DFT results

According to r2SCAN meta-GGA, MgIn7 (Fm-3m) has a ΔHf of 0.0 eV per atom.